Computed values

Crystal & Symmetry & Case & Functional & Remark & Result \\
\hline
Au-Ag-In compound Au$_3$Ag$_3$In$_2$ & P3m1 & (11$\bar{2}$0) surface, 5.9 Å thick & WC & - & WF 4.3 eV \\
molybdenum rhenium sulfide (MoReS$_4$) & C2/m & 2D sheet, 1 layer thick & GAM & doubtful: it includes the strain energy of another functional's geometry & formation energy per atom -0.3 eV/atom \\
molybdenum hemicarbide (Mo$_2$C) & P$\bar{3}$1m & silicon dopant on a carbon site (site 1 of 2), 1/9 substitution & DFT (r2SCAN) & - & D(E) averaged from about 0.4 eV below to about 0.4 eV above E$_F$ 0.570 states/eV per atom \\
Sc-Ir-Zn compound Sc$_5$IrZn$_4$ & P4/mmm & - & DFT (PBEsol) & - & bulk modulus 96 GPa \\
rubidium manganese selenide (Rb$_2$MnSe$_2$) & Ibam & neutral native rubidium interstitial, simulation box of 30 atoms & r²SCAN+rVV10 & not the ground state; doubtful: the moment doesn't fit the electron count, so bands are partly filled on this k-mesh & total spin magnetic moment of the cell 29.11 μB; largest local spin magnetic moment μ$_{spin}$ 4.407 μB \\
In$_2$Ga$_2$P$_3$As & Pm & neutral antisite arsenic on the phosphorus sublattice (site 2 of 6), 32-atom cell, chemical potentials of the pure elements & r²SCAN+rVV10 & - & E$_{form}$ 0.0 eV \\
strontium rhodium fluoride (SrRhF$_6$) & R$\bar{3}$m & (11$\bar{2}$0) surface, 3.6 Å thick & r²SCAN+D3(BJ) & - & surface energy σ 0.3 J/m^2 \\
SrPdRhGe2 & P4/nmm & neutral Rh vacancy, 30-atom cell, from the pure elements & SevenNet-l3i5 (machine-learned potential) & - & E$_{form}$ 1.5 eV \\